At the r2SCAN-L level, Ti2Co4NiIr (P4/mmm) (on the lattice of Ti2Co4IrPt) shows a density of states within about 0.2 eV of the Fermi level of 0.977 states/eV per atom, a spin polarisation near the Fermi level of -75.59 % and a largest spin moment on one atom of 1.246 μB.

At the SOGGA11 level, Ti₃SbO₂ (P3̄m1) (at p = 9 GPa) shows a volume of 12.6 Å³ per atom.

At the r2SCAN level, Pt₃Ag₇ (C2/m) ((001) biaxial strain, ε_∥ = +1.5%, ε_⊥ = 0) shows a mean distance to the nearest neighbour of 2.847 Å, a shortest distance from Pt to its first shell of neighbours of 2.832 Å and a longest distance from Pt to its first shell of neighbours of 2.929 Å.

At the r2SCAN level, Pb₂SnNb₃O₉ (Cmmm) shows a volume of 13.3 Å³ per atom.

According to M05, CdI2-type SiS2 (P-3m1) has a calculated smallest direct gap of 3.587 eV and a median energy of the optical transitions of 8.222 eV.

According to r2SCAN, Mg3Be2Se2Te3 (Imm2) has a volume of 26.2 Å³ per atom.

At the PBEsol level, Pb₄Sn₂Se₅Te (P3m1) (at p = 6 GPa) shows a lattice constant a of 4.179 Å, a lattice constant c of 20.55 Å, a density of 8.489 g/cm³, a mean distance to the nearest neighbour of 2.936 Å, a shortest distance from Pb to its first shell of neighbours of 2.954 Å and a longest distance from Pb to its first shell of neighbours of 3.095 Å.

According to r2SCAN+rVV10, FeCoAl₂ (P4/mmm) (P4/mmm ordered phase, 67% dissimilar pairs) (remark: doubtful) has a calculated band gap of 0.00 eV.

According to vdW-DF-C09, Na₂SnBrI₃ (I4mm) has a calculated band gap of 0.94 eV.

According to r2SCAN+D3(BJ), C₈H₈BrNS₂ (P2₁) (remark: doubtful) has a hole mass (harmonic mean over directions) of 5.980 m_e.

According to r2SCAN+D3(BJ), ZrMo₂O₈ (C2/m) (uniaxial strain ∥ [001]: +0.8%) has a longest distance from O to its first shell of neighbours of 1.795 Å and a mean transverse strain of -0.059 %.

According to rev-vdW-DF2, Ca₂Al₂Se₅ (P3̄m1) has a hole mass (harmonic mean over directions) of 0.544 m_e, a shear modulus (Hill average) of 18.38 GPa, a Young's modulus (Hill average) of 47.06 GPa, an elastic constant C11 of 75.08 GPa and an elastic constant C12 of 29.66 GPa.

At the r2SCAN level, GdSn3 (P4/mmm) (-0.5% uniaxial strain along [110]) shows a net magnetic moment of 0.00 μB per atom.

At the HISS level, YSc₂ZnN (P4/mmm) shows a calculated band gap of 0.00 eV.

At the MS1 level, LiFeF₆ (R3̄) shows a net magnetic moment of 0.38 μB per atom.

At the SG4 level, Cs₃Na₃Sb₂ (P3m1) shows a formation energy of -0.33 eV per atom.

At the HSE06 level, Cd4Hg2SeSTe4 (C222) (+1% biaxial strain in the (001) plane) shows a lattice constant a of 6.462 Å, a lattice constant b of 19.23 Å, a lattice constant c of 6.314 Å, a density of 6.231 g/cm³, a mean distance to the nearest neighbour of 2.725 Å and a shortest distance from Se to its first shell of neighbours of 2.712 Å.

According to r2SCAN, YTaNi₂Sn₂ (R3m) has a mean electron effective mass of 0.44 electron masses.

According to WC, BaZrO₃ (I4/mcm) (applied [100]–[001] shear of +4.5%) (remark: doubtful) has a hole mass (harmonic mean over directions) of 1.696 m_e.

At the HSE06 level, RaSnF₆ (R3̄) shows a volume of 16.1 Å³ per atom.

According to r2SCAN, HgZn₃S₄ (P3m1) ((0001) plane strained biaxially by -1%) has a volume of 20.8 Å³ per atom.

According to PBEsol, Zr6Ge2N (P-31m) (-2% biaxial strain in the (11-20) plane) has a density of states within about 0.2 eV of the Fermi level of 0.763 states/eV per atom, an energy relative to the unstrained cell of 6.235 meV/atom and a mean in-plane stress, positive in tension of -2.399 GPa.

At the GAM level, In5P3Sb2 (Imm2) (+3% biaxial strain in the (001) plane) shows a volume of 31.7 Å³ per atom.

According to HSE06, Y₄N₂STeSe (P1̄) (P1̄ ordered phase, 80% dissimilar pairs) has a formation energy of -2.01 eV per atom.